{"formula": "Ni7Ag2", "sg": "P-62m", "xc": "DFT (r2SCAN)", "remark": "without LO-TO splitting", "highest optical phonon frequency at Γ [cm-1]": 283}